Calculated properties

mercury tin sulfide HgSnS<sub>2</sub>, sheet by LDA -> formation energy -0.2 eV/atom
HfZr2O6 (C2), -2.4% uniaxial strain along [100] by r2SCAN+rVV10 (remark: doubtful) -> hole mass (harmonic mean over directions) 2.435 m_e
monoclinic manganese tin molybdenum oxide Mn<sub>2</sub>SnMoO<sub>7</sub> (Cm), under biaxial strain of +1% in the (001) plane by LDA -> largest spin moment on one atom 4.204 μB, energy relative to the unstrained cell 1.077 meV/atom, mean in-plane stress, positive in tension 1.469 GPa
orthorhombic lead hafnium titanium oxide Pb<sub>3</sub>HfTi<sub>2</sub>O<sub>9</sub> (Pmm2) by MACE-MPA-0 (machine-learned potential) -> formation energy -2.5 eV/atom
trigonal zirconium molybdate (ZrMo<sub>2</sub>O<sub>8</sub>) (P-3m1), under biaxial strain of -1.5% in the (0001) plane by PET-OMat-S+D3(BJ) (machine-learned potential) -> energy relative to the unstrained cell 2.514 meV/atom, mean in-plane stress, positive in tension -1.629 GPa
orthorhombic lutetium platinum cobalt carbide Lu<sub>2</sub>PtCoC<sub>2</sub> (Pmmm) by r2SCAN -> density of states within about 0.2 eV of the Fermi level 0.423 states/eV per atom
tetragonal strontium magnesium tungstate (Sr<sub>2</sub>MgWO<sub>6</sub>) (P4/mbm) by PBEsol -> lattice constant a 5.533 Å, lattice constant c 8.202 Å, density 6.341 g/cm³, mean distance to the nearest neighbour 2.051 Å, shortest distance from W to another atom 1.866 Å
rhombohedral ordered Sn<sub>0.8</sub>Ge<sub>0.2</sub>Se<sub>0.2</sub>Te<sub>0.8</sub> (R3m), under biaxial strain of +1.2% in the (0001) plane by PET-OMAD-S (machine-learned potential) -> energy relative to the unstrained cell 1.235 meV/atom, mean in-plane stress, positive in tension 0.572 GPa
tetragonal ordered Sc<sub>0.5</sub>In<sub>0.5</sub>N (P4/mmm) by PBE -> calculated band gap 0.6 eV
orthorhombic indium monosulfide (InS) (Pnnm), under biaxial strain of +3.6% in the (100) plane by MACE-MPA-0 (machine-learned potential) (remark: doubtful: it relaxed to a cell whose proportions differ from the given one's by over 8%) -> energy relative to the unstrained cell 13.55 meV/atom, mean in-plane stress, positive in tension 2.567 GPa
rhombohedral ordered Mg<sub>0.2</sub>Cd<sub>0.8</sub>S<sub>0.8</sub>Se<sub>0.2</sub> (R3m) by PW91 -> formation energy -0.8 eV/atom
trigonal ordered CdS<sub>0.5</sub>Se<sub>0.5</sub> (P3m1) by PBEsol+U -> calculated smallest direct gap 0.660 eV
Nb6AlSiC4 (P-6m2) by r2SCAN -> volume 13 Å³/atom
tetragonal barium zirconium tin oxide Ba<sub>2</sub>ZrSnO<sub>6</sub> (P4/mmm) by PBE -> formation energy -2.7 eV/atom
monoclinic intermetallic RuIr<sub>5</sub> (C2/m), -3.6% uniaxial strain parallel to [001] by MACE-MPA-0 (machine-learned potential) -> volume 14 Å³/atom
hexagonal YSeH (P-6m2), under biaxial strain of +1.5% in the (0001) plane, other dimensions fixed by LDA -> hole mass (harmonic mean over directions) 0.195 m_e
tetrataenite (NiFe), P4/mmm symmetry prior to optimization by PBEsol -> density of states within about 0.2 eV of the Fermi level 0.629 states/eV per atom, mean Fermi velocity 4.623 10⁵ m/s, spin polarisation near the Fermi level -30.18 %, largest spin moment on one atom 2.529 μB, energy relative to the CsCl type structure -161.5 meV/atom; vs experimental value: Fe0.5Ni0.5 (alloy, Fm-3m): ordered moment = 2.54 μB (single crystal, for Fe, 300 K, disordered, neutron scattering)
NiAuSn8 (C222) by SevenNet-l3i5 (machine-learned potential) -> volume 25 Å³/atom
ZrSnS2Se2, sheet, +2% uniaxial strain along a shortest lattice vector by PBEsol -> calculated band gap 0.0 eV
monoclinic H<sub>4</sub>MnO<sub>2</sub>BrCl (Cm) by HSE06 -> largest spin moment on one atom 4.598 μB
monoclinic ordered CuIn<sub>0.75</sub>Ga<sub>0.25</sub>O<sub>2</sub> (P2/m), under uniaxial strain of +3% in the [100] direction, other dimensions fixed by PET-OMAD-S (machine-learned potential) -> energy relative to the unstrained cell 6.499 meV/atom, uniaxial stress, positive in tension 5.191 GPa
monoclinic rubidium silver iron fluoride Rb<sub>2</sub>AgFe<sub>3</sub>F<sub>12</sub> (C2/m) by PBE+U -> volume 17 Å³/atom
tetragonal PbGeO<sub>2</sub>Te (I4mm) by PBE (remark: doubtful: it relaxed to a cell whose proportions differ from the given one's by over 8%) -> density of states within about 0.2 eV of the Fermi level 0.493 states/eV per atom
hexagonal intermetallic CuNi (P-6m2), at 7.5 GPa by PBE -> mean Fermi velocity 3.467 10⁵ m/s
cubic rhenium trioxide (Pm-3m) by PBE -> density of states within about 0.4 eV of the Fermi level 0.228 states/eV per atom
orthorhombic tantalum niobium molybdenum phosphide TaNbMoP<sub>3</sub> (Amm2), -2% uniaxial strain parallel to [100] by r2SCAN -> density of states within about 0.4 eV of the Fermi level 0.337 states/eV per atom, energy relative to the unstrained cell 6.092 meV/atom, uniaxial stress, positive in tension -6.606 GPa
monoclinic intermetallic VPtNi (C2/c), under biaxial strain of +2.4% in the (001) plane by PBEsol -> lattice constant a 4.617 Å, lattice constant b 8.069 Å, lattice constant c 4.505 Å, density 12.91 g/cm³, mean distance to the nearest neighbour 2.587 Å, shortest distance from Pt to its first shell of neighbours 2.585 Å
trigonal intermetallic Ti<sub>3</sub>Mo<sub>2</sub>Cu<sub>5</sub> (P3m1), at 15 GPa by PBEsol -> density of states within about 0.2 eV of the Fermi level 0.862 states/eV per atom
rhombohedral ordered Ga<sub>0.5</sub>Al<sub>0.5</sub>N (R-3m), at 12 GPa by PBEsol -> static dielectric constant 24
rhombohedral ordered ZnS<sub>0.5</sub>Te<sub>0.5</sub> (R3m), under biaxial strain of +1.6% in the (0001) plane by PBE+D3 -> mean electron effective mass 0.11 m_e
tetragonal intermetallic RhCoPt<sub>2</sub> (P4/mmm) by PBE -> volume 14 Å³/atom
orthorhombic gallium aluminum phosphide Ga<sub>2</sub>AlP<sub>3</sub> (C222) by PBE -> calculated band gap 1.6 eV